PBEsol predicts that N_H (next to 2 Ga, 2 H and 1 Zr) in ZrGaH3 [C2/c] (1 in 18) has a substitutional energy of 1.07 eV.
LAK gives Te substituting for Br (4-fold site) in CsAgBr2 [P21/m] (1 in 16) (remark: doubtful: it includes the strain energy of another functional's geometry) a substitutional energy of 2.32 eV.
r2SCAN gives Ni_Ti in SrTiO3 [Pm] (1 in 6) (remark: doubtful: it includes the strain energy of another functional's geometry) a substitutional energy of 8.21 eV.
PBEsol predicts that I_Te in ordered HgS0.5Te0.5 [R3m] (1 in 7) has a substitutional energy of -0.42 eV.
r2SCAN gives Sn substituting for Sb in SrCuSb [P63/mmc] (1 in 8) (remark: doubtful) a substitutional energy of 1.01 eV.
PBEsol predicts that Bi_S in ordered HfS0.5Se1.5 [P3m1] (1 in 4) (remark: doubtful: it includes the strain energy of another functional's geometry) has a substitutional energy of 3.22 eV.
PBEsol gives Ca_Ba in cubic BaZrO3 (1 in 8) a substitutional energy of 0.60 eV.
r2SCAN predicts that Cl_O in beta-TaNO (1 in 8) has a substitutional energy of 5.53 eV.
r2SCAN predicts that P_O (next to 1 Ir and 2 Ti) in TiIrO4 [Pmmm] (1 in 16) (remark: doubtful: it includes the strain energy of another functional's geometry) has a substitutional energy of 6.14 eV.
MACE-MPA-0 (machine-learned potential) gives Sb_Mo (site 2 of 2) in MoN [P6_3/mmc] (1 in 16) a substitutional energy of 4.51 eV.
LDA gives B_C in 211 MAX phase Zr2AlC (1 in 8) (remark: doubtful: it includes the strain energy of another functional's geometry) a substitutional energy of 1.37 eV.
PBE predicts that Zn substituting for Ga in zinc-blende GaP [F-43m] (1 in 16) has a substitutional energy of 0.84 eV.
LDA gives Si_Al in CdAl2S4 [I4_1/amd] (1 in 8) a substitutional energy of 2.51 eV.
r2SCAN gives Sb_Sn (site 1 of 3) in ordered Si0.5Sn0.5 [P3m1] (1 in 12) (remark: doubtful: it includes the strain energy of another functional's geometry) a substitutional energy of 0.68 eV.
PET-OMat-S (machine-learned potential) gives Al substituting for Ge in GeSnO4 [Cmmm] (1 in 4) a substitutional energy of -1.80 eV.
rev-vdW-DF2 gives Ag_Cd in hexagonal H2CdO2 (under +1% of biaxial strain in the (0001) plane (on the ordered crystal's own axes), 1 in 6) a substitutional energy of 2.82 eV.
PET-OMat-S+D3(BJ) (machine-learned potential) gives Si substituting for As in KNa2AsO4 [I-42m] (1 in 4) a substitutional energy of -2.31 eV.
LDA predicts that Zn_Ga in GaIn2P2As [P3m1] (1 in 4) has a substitutional energy of 0.76 eV.
PET-OMAD-S (machine-learned potential) predicts that Pb_Tl in Tl2PdCl4 [P4/mmm] (1 in 8) has a substitutional energy of -0.21 eV.
PBE+D3(BJ) gives Al_Sn (site 3 of 3) in HfSn3S7Se [Pm] (1 in 6) a substitutional energy of -0.78 eV.
BLYP predicts that Mg_Cd in wurtzite CdS (1 in 18) (remark: doubtful: it includes the strain energy of another functional's geometry) has a substitutional energy of -1.80 eV.
PBE predicts that Bi substituting for Sn in SnSi3 [C2/m] (1 in 8) has a substitutional energy of 0.76 eV.
PET-OMAD-S (machine-learned potential) predicts that Al_Si (site 1 of 4) in ZrTi2PtSi4 [Pm] (1 in 16) has a substitutional energy of 0.15 eV.
SevenNet-0 (machine-learned potential) predicts that Ga substituting for Hg in CdHgZnSe3 [Imm2] (1 in 5) has a substitutional energy of -0.91 eV.